Relaxed structures from a DFT study of an N dangling bond (backed by two Si and one Ga) near the interface of Si3N4 on the polar faces of GaN

They can include metastable forms and reference structures, such as a clean host or a free molecule. Learned potentials proposed many of the starting structures, and made any amorphous part.

A reaction's end (Ga75H20N146Si50, net moment 1 μB), relaxed in HSE06:
291
Lattice="11.4786 0 0 -0.4415 11.4701 0 -0.2932 -0.2245 23.9293" pbc="T T T"
H 7.249 10.297 0.024
N 10.162 1.23 0.445
N 0.031 6.629 0.538
N 9.184 4.404 0.683
N 6.995 1.964 0.816
N 3.84 2.713 0.836
N 0.763 3.566 0.833
N 6.132 4.979 0.76
N 2.168 8.857 0.838
N 10.54 9.635 0.791
N 4.304 11.087 0.777
N 1.687 0.432 0.861
N 3.057 5.776 0.884
N 8.307 7.357 0.929
N 5.267 8.078 0.901
N 7.419 10.401 1.012
Ga 8.741 2.498 1.253
Ga 9.233 10.971 1.32
Ga 6.531 0.269 1.45
Ga 0.405 1.681 1.36
Ga 5.692 3.172 1.409
Ga 10.952 4.874 1.413
Ga 4.755 6.26 1.417
Ga 1.781 7.029 1.367
Ga 10.136 7.839 1.352
Ga 0.842 10.182 1.396
Ga 3.377 0.901 1.455
Ga 2.583 4.082 1.466
Ga 7.846 5.561 1.456
Ga 3.918 9.337 1.496
Ga 7.001 8.613 1.564
N 0.357 1.742 3.339
N 8.8 2.505 3.271
N 10.969 4.832 3.336
N 10.108 7.846 3.314
N 9.222 10.938 3.3
N 6.535 0.194 3.403
N 3.478 0.947 3.406
N 5.655 3.261 3.37
N 2.571 4 3.409
N 7.877 5.549 3.378
N 4.818 6.316 3.388
N 1.693 7.09 3.354
N 3.912 9.364 3.415
N 0.816 10.122 3.368
N 7.005 8.612 3.467
Ga 1.685 0.452 3.986
Ga 10.094 1.237 3.993
Ga 7.015 1.995 3.956
Ga 3.903 2.733 4.029
Ga 0.804 3.509 3.998
Ga 9.213 4.268 3.981
Ga 6.105 5.029 4.021
Ga 3.026 5.805 3.98
Ga -0.05 6.6 4.017
Ga 8.354 7.333 4.018
Ga 2.124 8.861 4.024
Ga 10.532 9.646 3.979
Ga 7.458 10.427 4.01
Ga 5.231 8.082 4.06
Ga 4.346 11.157 4.059
N 7.011 1.986 5.931
N 9.218 4.274 5.933
N 3.025 5.804 5.947
N 10.531 9.646 5.938
N 1.691 0.457 5.961
N 10.096 1.223 5.957
N 3.905 2.741 5.98
N 0.811 3.51 5.954
N 6.118 5.032 5.963
N -0.064 6.582 5.964
N 8.346 7.343 5.959
N 5.23 8.095 5.994
N 2.134 8.874 5.973
N 7.458 10.413 5.961
N 4.347 11.158 6.002
Ga 6.564 0.208 6.6
Ga 3.45 0.964 6.623
Ga 0.383 1.731 6.623
Ga 8.766 2.492 6.585
Ga 5.677 3.243 6.591
Ga 2.58 4.023 6.599
Ga 10.982 4.788 6.591
Ga 7.887 5.552 6.565
Ga 4.787 6.298 6.6
Ga 1.715 7.084 6.594
Ga 10.106 7.877 6.603
Ga 7.007 8.624 6.578
Ga 3.898 9.37 6.615
Ga 0.812 10.151 6.62
Ga 9.22 10.911 6.611
N 8.763 2.497 8.538
N 5.671 3.236 8.543
N 10.996 4.79 8.543
N 7.884 5.565 8.502
N 4.792 6.287 8.547
N 1.721 7.087 8.536
N 7.001 8.626 8.523
N 6.554 0.193 8.563
N 3.452 0.964 8.58
N 0.394 1.727 8.597
N 2.582 4.018 8.558
N 10.113 7.903 8.552
N 3.897 9.355 8.555
N 0.821 10.147 8.592
N 9.22 10.909 8.572
Ga 9.209 4.3 9.128
Ga -0.051 6.6 9.139
Ga 8.338 7.354 9.123
Ga 5.239 8.08 9.142
Ga 10.091 1.227 9.196
Ga 6.998 1.979 9.186
Ga 3.902 2.75 9.216
Ga 0.838 3.514 9.239
Ga 6.132 5.016 9.158
Ga 3.017 5.799 9.2
Ga 2.137 8.858 9.222
Ga 7.452 10.395 9.191
Ga 4.326 11.139 9.18
Ga 1.712 0.441 9.283
Ga 10.55 9.678 9.285
N 8.348 7.376 11.037
N 10.069 1.243 11.136
N 9.203 4.34 11.052
N 6.146 4.982 11.11
N 3.01 5.802 11.146
N -0.056 6.634 11.059
N 5.252 8.043 11.08
N 4.293 11.087 11.12
N 6.997 1.961 11.153
N 3.901 2.755 11.173
N 0.834 3.53 11.235
N 2.15 8.831 11.179
N 7.443 10.391 11.161
N 1.725 0.426 11.265
N 10.562 9.739 11.318
Ga 6.494 0.155 11.709
Ga 8.778 2.563 11.698
Ga 10.964 4.867 11.652
Ga 7.876 5.622 11.716
Ga 4.803 6.247 11.708
Ga 10.094 7.895 11.735
Ga 7.004 8.585 11.708
Ga 3.935 9.274 11.748
Ga 0.358 1.714 11.845
Ga 5.672 3.215 11.773
Ga 1.677 7.05 11.817
Ga 3.5 0.959 11.858
Ga 2.609 4.052 11.922
Ga 9.146 10.997 11.881
Ga 0.933 10.102 12.01
H 3.782 1.103 13.443
H 0.212 1.527 13.388
N 8.921 2.97 13.549
N 6.148 0.033 13.556
N 10.796 5.196 13.585
N 8.082 5.781 13.631
N 5.018 6.091 13.605
N 9.995 7.81 13.63
N 6.98 8.278 13.599
N 1.397 7.125 13.74
N 4.056 8.671 13.744
N 8.948 0.079 13.844
N 2.954 4.273 13.8
N 5.586 3.13 13.877
H -0.02 4.531 14.009
N 1.563 9.808 13.958
H 6.555 3.391 14.088
Si 9.152 4.584 14.079
H 4.256 9.6 14.14
Si 8.4 7.419 14.152
Si 5.495 7.601 14.196
Si -0.222 6.832 14.265
Si 4.554 4.641 14.362
H 0.456 2.653 14.463
Si 2.377 8.333 14.482
Si 5.618 1.353 14.601
Si 8.827 1.74 14.713
Si 6.972 11.18 14.662
N 0.557 3.399 15.154
Si 0.875 10.587 15.246
N 7.262 1.38 15.331
Si 2.178 3.907 15.27
N 1.51 0.795 15.499
N 9.21 4.329 15.744
N 10.655 10.637 15.669
N 3.366 2.731 15.843
N 4.661 0.459 15.896
N 10.097 1.843 15.894
N 5.687 7.642 15.907
N 8.463 7.843 15.861
N 6.587 10.163 15.939
N -0.392 6.78 16.014
N 4.699 4.821 16.093
Si 10.618 3.461 16.168
N 2.8 8.037 16.17
Si -0.124 0.787 16.258
Si 3.01 1.169 16.271
H 9.049 5.111 16.362
N 1.948 5.25 16.403
Si 7.035 8.573 16.445
Si 9.804 7.575 16.898
Si 4.37 7.924 16.902
N 1.276 10.018 16.887
Si 5.267 10.861 16.926
Si 4.526 3.329 16.984
H 6.412 2.044 17.072
Si 3.442 5.386 17.207
Si 0.491 5.746 17.154
Si -0.378 10.194 17.288
N 4.237 9.574 17.521
N 11.069 4.208 17.612
Si 2.5 9.16 17.592
N 5.678 2.341 17.721
H 6.81 6.046 17.846
N 2.583 1.345 17.919
N 10.298 8.907 17.936
N -0.158 0.31 17.99
N 9.4 6.424 18.092
N 4.06 6.692 18.101
N 6.838 0.111 18.178
N 3.493 3.993 18.203
N 7.079 8.759 18.156
H 2.019 0.612 18.32
N 0.602 6.742 18.586
H 8.737 2.141 18.68
Si 7.93 5.987 18.8
Si 2.673 2.716 18.937
Si 7.364 10.354 18.879
Si 10.062 3.886 19.049
N 9.649 2.205 19.119
Si 5.894 1.271 19.156
N 8.356 4.422 19.341
N 2.107 8.841 19.329
Si 10.363 0.679 19.413
Si 10.568 6.508 19.376
N 8.974 10.667 19.497
Si 10.107 9.292 19.634
Si 6.501 8.117 19.721
Si 4.275 6.271 19.822
Si 1.602 7.26 19.934
N 4.977 -0.079 19.955
N 1.306 3.024 19.968
N 3.825 2.278 20.111
N 10.933 4.972 20.075
N 5.425 4.896 20.176
N 2.563 5.855 20.268
N 7.497 6.852 20.251
N 9.895 7.769 20.317
N 4.894 7.918 20.27
N 6.639 9.746 20.318
N 6.399 2.474 20.364
Si 7.11 4.04 20.438
N 2.138 0.314 20.503
Si 1.127 4.652 20.61
N -0.028 9.885 20.583
Si 1.717 10.058 20.571
Si 3.772 0.72 20.8
Si 4.896 3.356 20.754
Si 4.782 9.733 20.801
N 10.989 0.93 21.134
Si 1.13 1.595 21.052
H -0.385 10.698 21.098
N 0.695 7.356 21.546
Si 8.692 7.367 21.469
H 0.149 8.215 21.495
N 3.139 9.882 21.666
Si 7.262 10.085 21.915
N 8.371 0.271 22.154
N 7.363 4.296 22.174
N 0.774 4.824 22.32
N 8.198 8.735 22.323
N 4.516 3.624 22.411
N 9.545 6.02 22.36
N 5.53 10.14 22.4
H 7.569 0.814 22.49
N 4.072 0.931 22.475
Si 9.808 1.251 22.503
N 1.675 2.296 22.537
N 10.121 3.026 22.524
H 5.485 6.109 22.561
Si -0.168 6.229 22.641
Si 8.97 4.39 22.837
Si 5.785 4.713 22.938
Si 3.426 2.398 23.045
Si 0.379 3.347 23.041
Si 4.053 10.822 22.955
H 1.93 8.635 23.748
H 10.179 9.395 23.702
H 7.963 7.293 23.85
H 5.014 7.908 23.813
